Computed values

Pt5Se7Te3 [Cm]
functional: rVV10
electronic density of states near the Fermi level (within about 0.4 eV): 0.350 states/eV per atom

Ga₄LaNiRh₂ [R3̄m], neutral V_Ga center (13-fold site), 32-atom cell
functional: SG4
electronic density of states near the Fermi level (within about 0.4 eV): 0.468 states/eV per atom